Compound & Symmetry & Functional & Remark & CBM effective mass [m_0] \\
\hline
GaAl2PSb2 & #44 & TM & - & 0.21 \\
half-Heusler TiIrAs & - & SCAN & - & 0.20 \\
CaSnSi2O7 & #5 & DFT-r2SCAN & - & 0.46 \\
In3Al2P4As & R3m & AM05 & - & 0.09 \\
CuBSSe & #24 & DFT-r2SCAN & doubtful: two programs disagree under PBEsol & 0.42 \\
AgCd2GaSe4 & #121 & vdW-DF-cx & - & 0.05 \\
BaPbSe2 & P4/mmm & rSCAN & - & 0.18 \\
Na2LaBiS4 & P2/m & DFT (LDA) & doubtful & 0.30 \\
Ba4Tl3InP4 & #8 & DFT-HSE06 & doubtful & 0.87 \\
Ni2GeO6 & #12 & r2SCAN+rVV10 & - & 1.36 \\
CdZn2S3 & #119 & DFT-PBEsol & - & 0.15 \\
Cs2AuCuSe2 & #12 & DFT-r2SCAN & - & 0.40 \\
Cs2SrZnI2Br4 & #139 & LDA+U & - & 0.28 \\
RbY2InS4 & P-6m2 & BEEF-vdW & doubtful & 1.85 \\
ordered K0.5Na0.5Mg0.75Zn0.25P & #42 & DFT-PBEsol & - & 0.18 \\
Zr3Pt3Ge2C & #119 & DFT-PBEsol & - & 0.17 \\